At the PBEsol level, NbRuMo2 intermetallic (No. 123) shows a lowest q = 0 optical phonon frequency ν_opt (minus sign if imaginary) of -46.10 1/cm.